rev-vdW-DF2 gives H adatom on Ir(111) with a preadsorbed N,N′-dimethylacetamidinate coverage of 2.5 nm⁻² (1.61 nm² cell, Me-amd: N,N'-dimethylacetamidinate) a closest H(ads)–Ir(surf) contact of 1.60 Å.